Simulation summary

At the DFT-PBEsol level, the (001) surface plane of Ru₂Pt [Immm] (16.3 Å thin film) shows a surface formation energy of 3.65 J/m².

At the PET-OMAD-S (machine-learned potential) level, the (0001) surface plane of WRu₃ [P6₃/mmc] (6.5 Å thin film) shows a surface formation energy of 2.84 J/m².

According to PET-OMAD-S (machine-learned potential), the (112̄0) surface plane of WC-type NbN (5.9 Å thin film) has a surface formation energy of 2.78 J/m².

According to BLYP, the (112̄0) surface plane of LiFeN [P6₃mc] (7.3 Å thin film) (remark: doubtful: it includes the strain energy of another functional's geometry) has a surface formation energy of 1.40 J/m².

According to MACE-MPA-0 (machine-learned potential), the (100) surface of eta2-AlCu [C2/m] (6.0 Å film) has a surface formation energy of 1.27 J/m².

At the DFT-PBE level, the (0001) surface plane of MoGaSi [P3₂12] (6.6 Å thin film) shows a surface formation energy of 1.96 J/m².

According to DFT-PBEsol, the (001) surface plane of Cu₂Zn [Cmcm] (3.7 Å thin film) has a surface formation energy of 1.58 J/m².

At the SevenNet-0 (machine-learned potential) level, the (101̄0) surface plane of α-NiS (12.0 Å thin film) shows a surface formation energy of 0.14 J/m².

At the DFT-PBE level, the (112̄0) surface plane of CrNbC₂ [P6̄m2] (7.3 Å thin film) (remark: doubtful) shows a surface formation energy of 2.63 J/m².

At the WC level, the (112̄0) surface plane of GaInO₃ [R3c] (5.3 Å thin film) (remark: doubtful: it includes the strain energy of another functional's geometry) shows a surface formation energy of 1.26 J/m².

According to vdW-DF2, the (001) surface plane of LaNiBN [P4/nmm] (14.7 Å thin film) (remark: doubtful: it includes the strain energy of another functional's geometry) has a surface formation energy of 0.83 J/m².

According to DFT-PBEsol, the (010) surface plane of SrSnS₂ [P2₁/c] (5.8 Å thin film) has a surface formation energy of 0.28 J/m².

At the DFT-PBE level, the (11-20) surface of α-GeTe [R3m] (4.2 Å film) shows a surface formation energy of 0.17 J/m².

At the DFT (LDA) level, the (001) surface plane of LiGaO₂ [I4₁/amd] (10.7 Å thin film) (remark: doubtful: it includes the strain energy of another functional's geometry) shows a surface formation energy of 1.38 J/m².

According to DFT-PBEsol, the (100) surface plane of FeCoTe₂ [Imm2] (5.9 Å thin film) has a surface formation energy of 0.84 J/m².

According to PET-OMat-S+D3(BJ) (machine-learned potential), the (001) surface plane of monoclinic Ag₂CO₃ (5.0 Å thin film) has a surface formation energy of 0.59 J/m².

At the DFT-PBEsol level, the (112̄0) surface plane of rhombohedral Al₄C₃ [R3̄m] (8.3 Å thin film) shows a surface formation energy of 2.00 J/m².

According to PET-OMat-S (machine-learned potential), the (110) surface plane of MnZnS₂ [P4/mmm] (7.3 Å thin film) has a surface formation energy of 0.28 J/m².

At the PET-OMat-S (machine-learned potential) level, the (112̄0) surface plane of Cs₂TiCl₃Br₃ [R3m] (14.8 Å thin film) shows a surface formation energy of 0.06 J/m².

At the DFT-PBE level, the (11-20) surface of B2NP [R3m] (8.7 Å film) shows a surface formation energy of 0.39 J/m².

At the revPBE level, the (110) surface plane of MgAg₂La [Fm3̄m] (10.1 Å thin film) (remark: doubtful: it includes the strain energy of another functional's geometry) shows a surface formation energy of 0.62 J/m².

According to SevenNet-0 (machine-learned potential), the (100) surface plane of ordered Zr₀.₆Ti₀.₄N [C2/m] (7.1 Å thin film) has a surface formation energy of 1.70 J/m².

At the PET-OMAD-S+D3(BJ) (machine-learned potential) level, the (110) surface plane of NbAs [I4₁md] (6.1 Å thin film) shows a surface formation energy of 2.82 J/m².

According to DFT-PBEsol, the (001) surface of rock-salt MgS [Fm-3m] (15.5 Å film) has a surface formation energy of 0.50 J/m².

At the DFT-PBEsol level, the (001) surface plane of osbornite (TiN) (8.4 Å thin film) shows a surface formation energy of 1.54 J/m².

At the DFT (LDA) level, the (112̄0) surface plane of AlB2-type VB₂ (7.5 Å thin film) (remark: doubtful: it includes the strain energy of another functional's geometry) shows a surface formation energy of 3.79 J/m².

According to MACE-MPA-0 (machine-learned potential), the (001) surface plane of HfNbO₄ [P2₁/c] (10.6 Å thin film) has a surface formation energy of 0.93 J/m².

According to DFT-PBE, the (100) surface plane of ordered ZnS₀.₄Se₀.₄Te₀.₂ [I4̄m2] (8.1 Å thin film) has a surface formation energy of 0.29 J/m².

According to DFT-r2SCAN, the (001) surface plane of NiSi [Pmmn] (4.7 Å thin film) has a surface formation energy of 1.82 J/m².

At the LAK level, the (112̄0) surface plane of AlBN₂ [P3m1] (8.6 Å thin film) (remark: doubtful: it includes the strain energy of another functional's geometry) shows a surface formation energy of 1.02 J/m².

According to DFT-PBE, the (001) surface plane of IrO₂ [P4₂/mnm] (7.9 Å thin film) (remark: doubtful: it includes the strain energy of another functional's geometry) has a surface formation energy of 2.53 J/m².

At the DFT-PBE level, the (11-20) surface of CoCu [R-3m] (5.0 Å film) shows a surface formation energy of 1.95 J/m².